{"compound": "amorphous In-Ga-Zn oxide (In:Ga:Zn = 1:3:2)", "system": "O atom (of a hydroxyl; neighbours Ga at 1.87 Å (which has 4 O), In at 2.20 Å (5 O); H at 0.975 Å; 0.97 Å from the defect) at interstitial H (charge +1; as a hydroxyl; nearest metals Ga at 2.4 Å, In at 2.6 Å, Ga at 2.7 Å, Zn at 2.9 Å and Ga at 3.2 Å), 1 eV broadening, energy scale calibrated to ZnO's measured peak", "method": "LAK with a full core hole on r²SCAN geometries", "remark": "not checked against measurements; a learned potential made the glass", "absolute height of the 1st of 3 peaks in the oxygen K-edge absorption spectrum [Mb]": 1.51, "σ_abs at O K-edge peak 2 of 3 [Mb]": 0.68, "oxygen K-edge X-ray absorption cross section at peak 3 of 3 [Mb]": 0.45}